r2SCAN gives Ba4H4AtCl3 (I4mm, tetragonal) a volume of 25.7 Å³/atom.
r2SCAN gives ordered Cd0.75Zn0.25Se (P-43m, cubic) a volume of 27.2 Å³/atom.
PBEsol predicts that Ca2AgAs (Fm-3m, cubic) has a lowest optical phonon at the zone centre (negative if imaginary) of 74.04 cm⁻¹.
r2SCAN+rVV10 gives Ti3S2Se3Te (P3m1, trigonal) a density of states within about 0.2 eV of the Fermi level of 0.288 states/eV per atom.
PET-OMat-S (machine-learned potential) predicts that CuNiZn2 (P4/mmm, tetragonal) has a volume of 12.4 Å³/atom.
HSE06 gives In4NP2Bi (Pmm2, orthorhombic) a shear modulus (Hill average) of 22.84 GPa, a Young's modulus (Hill average) of 61.41 GPa, a Poisson's ratio (Hill average) of 0.344, a longitudinal speed of sound in a polycrystal of 3.970 km/s, a transverse speed of sound in a polycrystal of 1.934 km/s and an elastic Debye temperature of 220.4 K.
PET-MAD-S 1.6 (machine-learned potential) gives In3Al2PAs4 (R3m) an elastic constant C44 of 27.43 GPa, a Poisson's ratio (Hill average) of 0.287, a Vickers hardness (empirical estimate) of 4.711 GPa, a longitudinal speed of sound in a polycrystal of 4.700 km/s, a transverse speed of sound in a polycrystal of 2.570 km/s and an elastic Debye temperature of 289.4 K.
EAM (force field) predicts that D019 WCo3 (-2% biaxial strain parallel to (0001)) has a lowest optical phonon at the zone centre (negative if imaginary) of -85.63 cm⁻¹.